antifluorite Na2S (space group Fm-3m) (-2% biaxial strain in the (001) plane) was studied in GW (G₀W₀@PBE), where its theoretical bandgap energy equals 4.3 eV.
Within LDA, B2 IrAl (at p = 5 GPa) is found to have a theoretical bandgap energy of 0.0 eV.